Computed values

polar orthorhombic (Pca21) ZrO2 with Al on 3.12% of the cation sites, Gd on 3.12% of the cation sites and compensating vacancies on 1.56% of the O sites (stress-free, one quasi-random Zr30AlGdO63 cell) was studied in LDA (remark: not checked against measurements), where its orientationally averaged ε∞ equals 5.37.
P42/nmc tetragonal Hf0.5Zr0.5O2, Yb on 12.5% of cation sites, compensating O vacancies on 3.12% of O sites (stress-free, one quasi-random Hf14Zr14Yb4O62 cell) was studied in LDA (remark: not checked against measurements), where its orientationally averaged ε∞ equals 5.25.